r2SCAN+rVV10 run on Si(111) with a full layer of F, one on each top Si atom, etch step (*Si)3Si• + PF5(g) → (*Si)3SiF + PF4(g) (the dangling bond taking F from PF5), surface area of 1.15 nm² per cell finished: length of the new Si-F bond in the product = 1.60 Å
r2SCAN+rVV10 on r2SCAN geometries run on initially bare cubic TaN(100), then modified (added F: 10.4 per nm²), recoil ejection of F from the surface, topmost F, bonded to 1 surface Ta atom, initial velocity along the outward normal, 0.77 nm² supercell, T = 0 K (remark: not checked against measurements; r2SCAN probably overstates the slab's magnetism) finished: frozen-atom removal energy (to take neutral F far away with every atom frozen) = 6.01 eV
PBEsol on HSE06 geometries run on alpha-quartz SiO2 [P3221], Sn on Si's site next to Sn on Si's site, charge -1, spin 1/2, about C1 symmetry, nucleus: O with 2 Sn at 1.97 to 2.03 Å, with the most spin (remark: a lower, rearranged state exists) finished: isotropic ¹⁷O hyperfine coupling a = -94.9 MHz, axial ¹⁷O hyperfine coupling b (A∥ = a + 2b) = -54.7 MHz, quadrupole coupling eQVzz/h of ¹⁷O = 5.78 MHz, net spin on the atom (in its Voronoi cell) = 0.333 electrons
binary-encounter-Bethe (BEB) theory on G0W0 levels//ωB97X-D3(BJ) run on gaseous MgCl(NHMe), name: chloro(methylamido)magnesium (remark: not checked against measurements) finished: total electron-impact ionization cross section at 70 eV = 12.2 Å², total electron-impact ionization cross section at 100 eV = 11.6 Å², total electron-impact ionization cross section at 200 eV = 8.88 Å², total electron-impact ionization cross section at 500 eV = 5.07 Å², total electron-impact ionization cross section at 1000 eV = 3.04 Å²
DFT (LDA) run on polar orthorhombic (Pca21) HfO2 with uncompensated vacancies on 3.12% of the O sites, (111) film at +2% biaxial strain, Hf32O62 cell, uniform polarization reversal through the tetragonal structure (remark: not checked against measurements; the tetragonal structure is distorted) finished: switching barrier = 67.0 meV per formula unit, energy of the reversed state relative to the start, with the dopants left in place = 2.0 meV per formula unit, spontaneous polarization (half the charge switched along c) = 53.5 μC/cm²
rev-vdW-DF2 run on hydroxylated wurtzite ZnO(0001) slab carrying 5.6 bridging OH groups per square nanometer, band of the Hf-O stretch of OH bonded to Hf and Zn (one mode per cell) at the reacting site after the step O-H* + HfCl4 → O-HfCl3* + HCl, in-plane cell area of 1.1 nm² (remark: the slab has an unscreened polarization field; the product may have lower forms) finished: mean length of the stretching bonds = 2.006 Å
r2SCAN+rVV10 on rev-vdW-DF2 geometries run on bare rutile TiO₂(110), ordered monolayer of the thiol C11H24S (R-SH → RS* + H*, R = undecyl, H* on a surface anion) (remark: not checked against measurements; sensitive to the slab's thickness; a small difference, which magnifies errors; at one density or more, protons moved, so the layer isn't quite the equation's product) finished: reaction energy per added molecule (on going from 2.61 to 3.49 per nm², negative if favourable) = -1.7 eV
transition-state theory on rev-vdW-DF2//r2SCAN+rVV10 run on otherwise clean GaN(101̄0) slab with a single Sc atom in the nearest like top site that has no bond to the site, reaction CH3* + H* → CH4(g) (recombinative desorption) at two bonded surface atoms (Ga-CH3 and N-H), A = 1.32 nm² per surface cell (remark: r2SCAN+rVV10 missed its lab check on barriers) finished: log10 of the rate constant of crossing the barrier in s⁻¹ (700 °C) = 1.5, log10 of the rate constant of crossing the barrier in s⁻¹ (900 °C) = 3.5, log10 of the rate constant of crossing the barrier in s⁻¹ (1100 °C) = 5.0
CCSD(T)//ωB97X-D3(BJ) run on gas-phase dissociative ionization e⁻ + PhPO3H2 → Ph⁺ + PO(OH)2 + 2 e⁻, parent molecule: phenylphosphonic acid (remark: not checked against measurements) finished: thermochemical threshold energy at 0 K = 12.65 eV
PBEsol on HSE06 geometries run on monoclinic zirconium dioxide, W_{Zr} defect, charge -1, spin 3/2, about C1 symmetry, nucleus: O with 3 Zr at 2.13 to 2.28 Å and 1 W at 2.20 Å, 2.2 Å from the atom with the most spin finished: isotropic ¹⁷O hyperfine coupling a = -2.28 MHz, axial ¹⁷O hyperfine coupling b (A∥ = a + 2b) = 1.51 MHz, quadrupole coupling eQVzz/h of ¹⁷O = -1.29 MHz, net spin on the atom (in its Voronoi cell) = 0.083 electrons
RPBE//r2SCAN+rVV10 run on hydroxylated monoclinic HfO₂(1̄11) with 2.3 terminal and 2.3 bridging OH/nm², reaction O-Zr(C5H5)(NMe2)2* + H2O → O-Zr(C5H5)(NMe2)(OH)* + HNMe2 (co-reactant's ligand exchange; following O-H* + ZrCp(NMe2)3 → O-Zr(C5H5)(NMe2)2* + HNMe2; the grafted Zr is bonded to two O of the surface), A = 1.31 nm² per surface cell (remark: r2SCAN+rVV10 missed its lab check on barriers; a higher saddle may lie on the way; the barrier may be largely the molecule's release from another site) finished: activation barrier (from the adsorbed state) = 1.96 eV, transition-state energy (relative to the separated reactants) = 1.37 eV, reverse barrier (from the adsorbed products) = 0.94 eV
harmonic transition-state theory on r2SCAN+rVV10//rev-vdW-DF2 run on surface step MoO₂I₂* + H* → MoO₂I* + HI* on an Mo(321) slab carrying 10.8 preadsorbed H atoms per nm², in-plane cell area 1.11 nm² (remark: the same calculation in rev-vdW-DF2 missed its lab check on clean surfaces' barriers; the layer rearranges into a higher form than its reference, and a lower one may exist; it may split as it lands; the path's real top is probably higher; only an estimate, as no saddle converged; may be too fast, as any rise to the separated fragments isn't counted) finished: log10 of the forward rate constant in s⁻¹ (200 °C, per site at unit coverages) = -10.2, log10 of the forward rate constant in s⁻¹ (300 °C, per site at unit coverages) = -6.0, log10 of the forward rate constant in s⁻¹ (400 °C, per site at unit coverages) = -3.0
one-shot HSE06 on r2SCAN+rVV10 orbitals and geometries run on a free-standing (101) film of 6 cation layers cut from tetragonal (P42/nmc) Hf0.5Zr0.5O2, indexed on a 3.6 × 3.6 × 5.2 Å cell, Hf and Zr in alternate planes, 1×2 cell, bare, doped with 2 La for Hf and 1 O vacancy per 90 Å² cell, dopants in the second cation layer at the face with the lower vacuum level before doping (remark: not checked against measurements; the k-mesh can miss a band edge) finished: ionisation energy (face with the higher vacuum level before doping) = 8.03 eV, ionisation energy (face with the lower vacuum level before doping) = 7.15 eV, electron affinity (face with the higher vacuum level before doping) = 2.80 eV, electron affinity (face with the lower vacuum level before doping) = 1.92 eV, theoretical band gap (counting any surface states) = 5.22 eV
TASK on r2SCAN geometries run on MgZnO2 (Pmc21) with Ge on 12.5% of the Mg sites (2.6×10²¹ cm⁻³), ordered alloy, periodic array of neutral dopants, at the undoped r2SCAN lattice, no spin-orbit coupling (remark: not checked against measurements; the host is distorted throughout the cell; the valence band edge is ill-defined) finished: theoretical mean energy of the second-lowest impurity band in the gap (above the valence band edge) = 1.44 eV, theoretical bottom of the second-lowest impurity band in the gap (above the valence band edge) = 1.16 eV, theoretical top of the second-lowest impurity band in the gap (above the valence band edge) = 1.55 eV, filling of the second-lowest impurity band in the gap = 100 %, share on Ge of the second-lowest impurity band in the gap = 31 %, share on Ge's neighbors of the second-lowest impurity band in the gap = 54 %
r2SCAN+rVV10 run on β-ZrF₄(100) with one additional formula unit of ZrF₄, reaction ZrI4* → ZrI4(g) at the added Zr atom (originally bonded to 6 F), surface area of 1.54 nm² per cell (remark: not checked against measurements) finished: desorption energy of the etch product = 1.14 eV
r2SCAN+rVV10 run on free-standing α-PbO₂-type (Pbcn) SnO₂(001) slab with 6 cation layers, hkl relative to a 4.7 Å × 5.7 Å × 5.2 Å cell, unpassivated (remark: this method missed its lab check) finished: change from the bulk in the spacing between cation layers 1 and 2 (counted from the surface, mean of both faces) = 0.4 %, change from the bulk in the spacing between cation layers 2 and 3 (counted from the surface, mean of both faces) = 1.8 %, change from the bulk in the spacing between cation layers 3 and 4 (counted from the surface, mean of both faces) = -0.6 %